Simulation summary

## PdFe₄Cr [F-43m]
PBEsol results
remark: doubtful
average DOS within approximately ±0.2 eV of the Fermi level: 0.742 states/eV per atom
spin polarization around the Fermi energy: -6.25 %
Hill shear modulus: 115.4 GPa
Young's modulus (Voigt–Reuss–Hill average): 286.9 GPa
C11: 314.6 GPa
C12: 121.7 GPa

## In₄P₃Sb [Amm2], -0.75% equibiaxial strain in (100)
PBEsol results
V/N: 27.3 A^3/atom

## SnGaInSrO₆ [R3], lattice parameters set to SrAlInSnO₆ values
PBEsol results
remark: without LO-TO splitting
highest phonon wavenumber at q = 0 (without LO–TO splitting): 674 cm^-1

## MgTe [F-43m], +2% uniaxial strain along [001], other dimensions held
r2SCAN results
lowest Γ-point phonon frequency excluding acoustic modes (imaginary reported as negative): 230.0 cm^-1
direction-averaged optical dielectric constant: 4.949
zero-frequency electronic refractive index (directional average): 2.225
birefringence n∥ − n⊥ relative to the optic axis: 0.008